DFT results

With r²SCAN, we obtain for Si clathrate IV an electrons per atom (filled shells, Si 3p) of 2.8 and a band centre from the valence band top (filled shells, Si 3p) of -2.89 eV.
With r²SCAN, we obtain for La4RuRh2 (space group C2/m) a unscreened plasma energy of free electrons of 2.70 eV, a least unscreened plasma energy over polarisations of 2.20 eV, a lowest plasmon of 11.37 eV, a sunlight absorbed by an opaque piece of 45 %, a daylight through a 10 nm film of 20 % and a width of hyperbolic range of 0.00 eV.